DFT results

r²SCAN gives orthorhombic PtTeSe (Pmn21, orthorhombic) an electronic density of states near the Fermi level (within about 0.2 eV) of 0.563 states/eV per atom, a Drude ħω_p (rms average over x, y and z) of 2.976 eV and a ⟨ρλ⟩ (orientational average) of 21.05 10⁻¹⁶ Ω m².
r²SCAN gives orthorhombic SrCaAg2Ni2Si4 (C222, orthorhombic) an electronic density of states near the Fermi level (within about 0.2 eV) of 0.491 states/eV per atom.